{"formula": "monoclinic CdSn2Br6", "sg": "C2/m", "xc": "r2SCAN+rVV10", "energy of formation [eV per atom]": -0.9}
{"formula": "tetragonal BaPtBi3", "sg": "I4mm", "xc": "DFT (PBEsol)", "energy of formation [eV per atom]": -0.5}
{"formula": "trigonal BaZnO2", "sg": "P3_121", "xc": "r2SCAN+rVV10", "energy of formation [eV per atom]": -2.3}
{"formula": "monoclinic CdAlCl4", "sg": "C2/m", "xc": "r2SCAN+rVV10", "energy of formation [eV per atom]": -1.6}